Computed values

r²SCAN run on In3GaAl2N6 (P3m1) finished: cell parameter a = 3.334 Å, lattice constant c = 16.38 Å
revPBE run on fluorite-type cobalt disilicide (No. 225) finished: electronic DOS in a window of about ±0.2 eV centered on the Fermi energy = 0.335 states/eV per atom, average v_F = 7.567 10⁵ m/s